DFT results

## T′-phase CuLa₂O₄
WC results
remark: doubtful
mean density of states in a window of roughly ±0.2 eV centred on E_F: 0.171 states/eV per atom

## hcp Li in P63/mmc, -1% uniaxial strain along [11-20]
AM05 results
mean density of states in a window of roughly ±0.2 eV centred on E_F: 0.492 states/eV per atom
⟨v_F⟩: 7.645 10⁵ m/s

## CuSnO2 in P4mm, at 2 GPa
r²SCAN+rVV10 results
mean density of states in a window of roughly ±0.2 eV centred on E_F: 0.390 states/eV per atom
⟨v_F⟩: 3.716 10⁵ m/s

## FeCo₆Pt intermetallic in P4/mmm, -0.75% (110) biaxial strain
PBE results
mean density of states in a window of roughly ±0.2 eV centred on E_F: 1.154 states/eV per atom
spin polarization around the Fermi energy: -65.08 %
maximum local spin moment: 2.547 μB